r2SCAN (VASP) predicts that Ca_In at the (111) intrinsic stacking fault in cubic InP (No. 216) (defect charge of -1) (remark: not checked against measurements; uncertain by about 0.005 eV from the potential step across the fault) has a segregation energy (on the site nearest the fault plane, negative if bound, from the side of the polar fault on which the guest's energy is lower) of -0.065 eV.